1. amorphous phase of In-Ga-Zn-O with 5:1:6 cation stoichiometry, In atom (bonded to 6 O at 2.05 to 2.42 Å), defect-free quenched configuration #3: HSE06 on r²SCAN geometries (remark: such values missed their lab check, which had only other elements; a learned potential made the glass) C_Q(¹¹⁵In) 262 MHz
2. gas-phase reaction Zr(CH3O)(MeCp)2(CH3) → Zr(CH3O)(MeCp)2 + CH3: rev-vdW-DF2//PBE0-D3(BJ) (remark: not checked against measurements) enthalpy change for the reaction at 298 K 246.9 kJ/mol
3. hydrogen abstraction from HCOOH* by acac*, yielding HCOO* and Hacac*, on Rh(111), Hacac: acetylacetone (enol), acac: acetylacetonate: r²SCAN+rVV10//rev-vdW-DF2 (remark: the same calculation in rev-vdW-DF2 missed its lab check; the slab's lower magnetic state isn't used) activation barrier with respect to the separately adsorbed reactants 0.02 eV
4. the reaction TaH3(Cp)* → TaH3* + (Cp)* on Si-terminated TaSi2(10-12): rev-vdW-DF2 (remark: a much lower path may exist; DFT didn't follow the whole path) Ta-C separation at the saddle point for the dissociating bond 2.94 Å, imaginary frequency of the transition state (magnitude, rigid slab) 86 cm-1, Bader charge on the adsorbate in the transition state (net) -0.84 e, zero-point energy correction to the forward activation energy -0.08 eV
5. interstitial C at the Σ5 (210)[001] symmetric tilt grain boundary in CsCl-type NiAl, 2.73 solute atoms per nm²: DFT-r2SCAN smallest distance between an carbon atom and any nickel atom 2.01 Å, smallest distance between an carbon atom and any aluminum atom 2.14 Å, Bader partial charge on the C solute -1.78 e, dilation normal to the GB plane relative to the clean GB 0.07 Å
6. an extra Zn atom in organosilicate glass (SiCOH) with two methyl groups to three Si, charge 0, mean over cells: DFT-r2SCAN (remark: not checked against measurements; the glass is a bond-switching model; a lower path may be missing) barrier for 10 Å migration out of its deepest site 1.06 eV
7. the gas-phase dissociation SnH(NH2)2⁻ → SnH(NH2)⁻ + NH2: ωB97M-V//ωB97X-D3(BJ) (remark: not checked against measurements) ΔE of dissociation at 0 K 2.94 eV
8. manganese at the coincidence-lattice interface of copper (111) with the titanium-terminated (111) face of TiN, A = 0.66 nm² per solute, coincidence lattice of 4:3 surface meshes, azimuthal rotation 30°, TiN strained by -2.4% and -2.4%: DFT-r2SCAN (remark: not checked against measurements; an idealized interface, with no sites tried inside the TiN) ΔE_seg for the most stable segregation site, bulk Cu substitutional reference (negative = attractive) 0.00 eV